Within r2SCAN, LaI<sub>3</sub> (No. 63) is found to have a computed least direct gap of 2.51 eV. Within r2SCAN, Sc<sub>2</sub>ZrAg (No. 123) is found to have an energy of formation of -0.12 eV per atom. Na<sub>3</sub>Fe<sub>5</sub>Mo<sub>2</sub>O<sub>10</sub> (No. 2) was studied in r²SCAN+U, where its volume equals 10.8 Å³ per atom. Within r²SCAN+U, CuVF<sub>7</sub> (No. 74) is found to have a density of 3.23 g/cm³ and an energy above competing phases of 20 meV/atom. Within r²SCAN+D4, C<sub>2</sub>H<sub>5</sub>OCl (No. 4) is found to have a volume of 11.2 Å³ per atom. KCo<sub>2</sub>F<sub>6</sub> (No. 11) was studied in r²SCAN+U, where its largest atomic moment equals 3.06 μB, its magnetisation equals 0.09 T and its lead of parallel spins over the best other order equals -105 meV per magnetic atom. Within r2SCAN, Sc<sub>2</sub>MgAl (No. 63) is found to have a volume of 20.9 Å³ per atom. KPbVO<sub>4</sub> (No. 62) was studied in r2SCAN, where its density equals 5.32 g/cm³, its energy above competing phases equals -16 meV/atom and its cohesive energy equals 5.05 eV/atom. Hg<sub>3</sub>Al<sub>2</sub>Te<sub>6</sub> (No. 5) was studied in r²SCAN+rVV10, where its volume equals 33.1 Å³ per atom. NiCr<sub>2</sub>GeO<sub>6</sub> (No. 146) was studied in r2SCAN, where its largest atomic moment equals 2.47 μB, its magnetisation equals 0.48 T and its lead of parallel spins over the best other order equals -32 meV per magnetic atom. CrF<sub>3</sub> (No. 148) was studied in r²SCAN+U, where its largest atomic moment equals 2.43 μB, its magnetisation equals 0.67 T and its lead of parallel spins over the best other order equals 0.0 meV per magnetic atom. In experiments on CrF3 (R-3c), the ordered moment is 3 μB (for Cr, 4.2 K). FeTlO₂ (Ima2) was studied in r²SCAN+U+rVV10, where its volume equals 15.9 Å³ per atom.